Simulation summary

disordered RuO2 layer on Ru(0001), with 3.8 OH per nm² (a model of ruthenium's native oxide), carrying the product of O-H* + MoO2Br2 → O-MoO2Br* + HBr, reaction MoO2Br* + H2 → MoHOBr(OH)*, 1.57 nm² cell | optB88-vdW//r2SCAN+rVV10 (remark: not checked against measurements; its electronic state is in doubt; one patch of a glass that a learned potential made) | activation barrier (from the adsorbed state): 1.31 eV | transition-state energy (relative to the separated reactants): 1.20 eV | reaction energy (from the separated reactants to the adsorbed products): 0.31 eV
methylated amorphous SiO2 (a model of SiOCH), with 2.8 Si-CH3 and 1.4 OH per nm², reaction PhPO3H2 → C6H6O3P* + H* (by O-H scission, opening one of the surface's Si-O bonds; PhPO3H2 = phenylphosphonic acid), 1.45 nm² cell | HSE06-D3(BJ)//r2SCAN+rVV10 (remark: r2SCAN+rVV10 missed its lab check on barriers; a lower path may exist; one patch of a glass that a learned potential made; the slab may have a lower form) | activation barrier (from the adsorbed state): 1.83 eV
Si(100)-(2×1), with one H on each dimer atom, carrying the product of Ru(dmbd)(CO)3 → Ru(dmbd)(CO)2* + CO, reaction Ru(dmbd)(CO)2* + H2 → Ru(dmbd)(CO)(H2)* + CO, simulation cell cross-section 1.18 nm² | HSE06-D3(BJ)//r2SCAN+rVV10 (remark: not checked against measurements; other bonds change too) | activation barrier (from the adsorbed state): 1.87 eV | transition-state energy (relative to the separated reactants): 1.77 eV | reaction energy (from the separated reactants to the adsorbed products): 1.70 eV | reaction energy (from the separated reactants to the separated products): 1.96 eV | desorption energy of the gaseous product: 0.27 eV
HfO₂(-111) (monoclinic, hydroxylated, terminal OH 2.3/nm², bridging OH 2.3/nm²), reaction O-H* + Ru(tmm)(CO)3 → O-Ru(CO)3(tmm·H)* (Ru(tmm)(CO)3 = tricarbonyl(trimethylenemethane)ruthenium), simulation cell cross-section 1.31 nm² | r2SCAN+rVV10 (remark: this method missed its lab check on barriers; a lower path may exist; the adsorbed and transition states count from slightly different forms of the surface; the reference surface relaxed to a lower form; the surface rearranged as it relaxed) | activation barrier (from the adsorbed state): 1.31 eV
amorphous Al₂O₃ with 7.2 OH per nm², carrying the product of O-H* + MoO₂Br₂ → O-MoO₂Br* + HBr, reaction MoO2Br* + H2 → MoHOBr(OH)*, simulation cell cross-section 1.11 nm² | optB88-vdW//r2SCAN+rVV10 (remark: not checked against measurements; one patch of a glass that a learned potential made; the slab has a lower form) | activation barrier (from the adsorbed state): 1.81 eV | transition-state energy (relative to the separated reactants): 1.68 eV | reaction energy (from the separated reactants to the adsorbed products): 0.47 eV
bare (111) face of copper, reaction C4H7O2* → C3H7* + CO2 at a full inhibitor layer of butanoic acid (bound by nPrCOOH → C4H7O2* + ½ H2; 6.1 per nm²), simulation cell cross-section 1.48 nm² | RPBE//r2SCAN+rVV10 (remark: r2SCAN+rVV10 missed its lab check on layers' densities and losses) | activation barrier: 3.33 eV | reaction energy (to the separated products): 1.27 eV
wurtzite CoO(0001) with 5.7 bridging OH per nm² (a model of native cobalt oxide), reaction MoO2Br2 → MoO2Br* + Br* (with one of the surface's O pulled off it and onto the Mo in the product's settled form), simulation cell cross-section 1.40 nm² | rev-vdW-DF2//r2SCAN+rVV10 (remark: r2SCAN+rVV10 missed its lab check on barriers; a lower path may exist; an unconfirmed saddle; includes a rearrangement of the surface; this method nearly closes the oxide's gap) | activation barrier (from the adsorbed state): 0.97 eV
non-crystalline Si₃N₄ with areal densities of 4.3 F and 4.3 NH per square nanometre, reaction Mo(PhEt)2 → Mo(PhEt)* + PhEt (Mo(PhEt)2 = bis(ethylbenzene)molybdenum), simulation cell cross-section 1.16 nm² | r2SCAN+rVV10 (remark: this method missed its lab check on barriers; a lower path may exist; crowded by its periodic images; from a constrained structure, not a true saddle; its edge-sharing tetrahedra may be unusually reactive; one patch of a glass that a learned potential made; the slab has a lower form) | activation barrier (from the adsorbed state): 1.96 eV